We ran r2SCAN+rVV10 on wurtzite Al0.86B0.14N(0001) sandwiched between short-circuited N-terminated MoN(0001) electrodes (8-cation-layer monodomain film, minority cations ordered in zigzag chains, sharp interfaces, NiAs-structure MoN electrodes strained to the film lattice) (remark: not checked against measurements; the electrode is strained by up to 6.4%; an electrode reconstructed; sensitive to spin) and found that its dielectric displacement at the film centre is 129.9 μC/cm2.
We ran r²SCAN on Hf on Si's site in TaSi2 (P6222) and found that its Hf Bader charge is 1.21 e, its local magnetic moment on Hf is 0 μB, its relaxation volume ΔV_rel is 11.4 Å³, its shortest hafnium-silicon distance is 2.67 angstrom and its shortest hafnium-tantalum distance is 2.73 angstrom.